First-principles data

Calculations on Ti5Se4 (space group I4/m) (at 7.5 GPa) with LDA+SOC yield a density of states within about 0.2 eV of the Fermi level of 0.681 states/eV per atom.
With MACE-MPA-0 (machine-learned potential), we obtain for NaInAsH (space group P6₃mc) an elastic constant C44 of 11.50 GPa, a Poisson's ratio (Hill average) of 0.255, a longitudinal speed of sound in a polycrystal of 3.283 km/s, a transverse speed of sound in a polycrystal of 1.884 km/s and an elastic Debye temperature of 222.3 K.
With DFT-PBEsol, we obtain for ZrTa₃CrN₅ (space group R3m) (remark: doubtful: two programs disagree under PBEsol) a density of states within about 0.2 eV of the Fermi level of 0.413 states/eV per atom and a largest spin moment on one atom of 1.963 μB.
With PBEsol+SOC, we obtain for ZrNbC₂ (space group P6̄m2) (5 GPa) a density of states within about 0.2 eV of the Fermi level of 0.507 states/eV per atom and a mean Fermi velocity of 4.450 10⁵ m/s.
With DFT-HSE06, we obtain for SrBiO3 (space group P21/c) a shortest distance from Bi to its first shell of neighbours of 2.108 Å and a longest distance from Bi to its first shell of neighbours of 2.332 Å.
With DFT-PBEsol, we obtain for K₄Au₂PBi (space group Amm2) (+2% uniaxial strain parallel to [100]) a mean electron effective mass of 0.36 m_e.
With DFT-r2SCAN, we obtain for UNiP₂ (space group P4/nmm) (under biaxial strain of +0.5% in the (001) plane) a net magnetic moment of 0.35 μB/atom.
With DFT-PBEsol, we obtain for GdCuSi (space group P6₃/mmc) a lattice constant a of 4.114 Å, a lattice constant c of 7.543 Å, a density of 7.475 g/cm³, a mean distance to the nearest neighbour of 2.595 Å, a shortest distance from Cu to its first shell of neighbours of 2.375 Å and a longest distance from Cu to its first shell of neighbours of 2.375 Å.
Calculations on TiNbC (space group P-3m1) (P-3m1 order with 12% unlike pairs) with DFT-r2SCAN yield a density of states within about 0.4 eV of the Fermi level of 0.676 states/eV per atom.
Calculations on InGaNAs (space group Cm) with PET-OMat-S (machine-learned potential) (remark: without LO-TO splitting) yield a highest zone-center phonon frequency of 510 cm-1.
Calculations on CaBiPO₆ (space group P312) with LMBJ (remark: doubtful) yield a hole mass (harmonic mean over directions) of 5.744 m_e.
With HSE06+D3, we obtain for Ga₇AlSe₅S₃ (space group P3m1) (sheared by +6.75% between the [11̄00] and [112̄0] axes) a calculated smallest direct gap of 2.236 eV, an energy relative to the unstrained cell of 13.80 meV/atom and a shear stress of 2.668 GPa.
With DFT (LDA), we obtain for AlVO₄ (space group Cmcm) (remark: doubtful) a mean electron effective mass of 2.18 m_e.
Calculations on a sheet of ZrSnSSe3 (+2% uniaxial strain in its plane, at right angles to a shortest lattice vector) with MACE-MPA-0 (machine-learned potential) yield an energy relative to the unstrained cell of 2.302 meV/atom and a uniaxial stress, positive in tension of 0.849 N/m.
Calculations on Bi₂O₂Se (space group I4/mmm) (sheared by +0.75% between the [001] and [100] axes) with DFT (LDA) yield an energy relative to the unstrained cell of 0.079 meV/atom and a shear stress of 0.167 GPa.
With DFT-r2SCAN, we obtain for Ni₃Cu₂Co₂ (space group C2/m) a density of states within about 0.2 eV of the Fermi level of 0.777 states/eV per atom, a spin polarisation near the Fermi level of -61.08 % and a largest spin moment on one atom of 2.031 μB.
Calculations on Ba₆Ni₅O₁₅ (space group R32) with DFT-HSE06 yield a net magnetic moment of 0.08 μB/atom.
With DFT-PBEsol, we obtain for LaBiO4 (space group C2/c) (+0.5% uniaxial strain along [010]) an energy relative to the unstrained cell of 0.093 meV/atom and a uniaxial stress, positive in tension of 0.611 GPa.
With MS2, we obtain for IrB (space group Cmcm) (+3% biaxial strain in the (010) plane) a density of states within about 0.2 eV of the Fermi level of 0.103 states/eV per atom.
With HSE06+D3, we obtain for CS₂ (space group Pnma) (0.5 GPa) a calculated smallest direct gap of 4.156 eV.
Calculations on Ca₂Li₂STeF₂ (space group P4mm) with DFT (LDA) yield an elastic constant C33 of 84.53 GPa, an elastic constant C44 of 35.51 GPa, a Poisson's ratio (Hill average) of 0.249, a longitudinal speed of sound in a polycrystal of 5.363 km/s, a transverse speed of sound in a polycrystal of 3.101 km/s and an elastic Debye temperature of 401.5 K.
Calculations on LaAu₃Al₂ (space group P6/mmm) with PET-MAD-S 1.6 (machine-learned potential) yield a shear modulus (Hill average) of 37.65 GPa, a Young's modulus (Hill average) of 99.42 GPa, an elastic constant C11 of 118.8 GPa, an elastic constant C12 of 51.71 GPa, an elastic constant C13 of 93.77 GPa and an elastic constant C33 of 183.6 GPa.
Calculations on C8H4N2 (space group P21/c) with r²SCAN+D4 (remark: doubtful) yield a hole mass (harmonic mean over directions) of 2.287 m_e.
With DFT-r2SCAN, we obtain for TiPtNi2Si4 (space group Pm) a density of states within about 0.2 eV of the Fermi level of 0.504 states/eV per atom.
Calculations on Sr₂Ca₄SeTe₅ (space group C2/m) (+2% uniaxial strain parallel to [010]) with DFT-r2SCAN yield a calculated band gap of 1.95 eV.
With DFT-PBEsol, we obtain for CaSnAs₂O₈ (space group C2/m) a shear modulus (Hill average) of 38.22 GPa, a Young's modulus (Hill average) of 94.22 GPa, a Poisson's ratio (Hill average) of 0.233, a longitudinal speed of sound in a polycrystal of 4.977 km/s and a transverse speed of sound in a polycrystal of 2.938 km/s.
Calculations on NbW₇ (space group P4/mmm) (4 GPa) with DFT-HSE06 yield a calculated band gap of 0.00 eV.
With DFT-r2SCAN, we obtain for Mn₃NP (space group Cmcm) a calculated band gap of 0.00 eV.
Calculations on Zr₂S₂TeSe (space group Pmc2₁) with vdW-DF-C09 (remark: doubtful: it includes the strain energy of another functional's geometry) yield a formation energy of -1.48 eV/atom.
Calculations on Pd₄Au₅ (space group I4/mmm) with SevenNet-0 (machine-learned potential) yield a volume of 16.9 Å³/atom.
Calculations on cubic Mn₃B₇O₁₃Br (up-up-down spin configuration) with DFT-HSE06 yield a largest spin moment on one atom of 4.196 μB and an energy relative to the parallel start of -0.339 meV per Mn atom.
With DFT-r2SCAN, we obtain for La₄VP₂Se (space group P2/m) (remark: not the ground state) a formation energy of -1.24 eV/atom.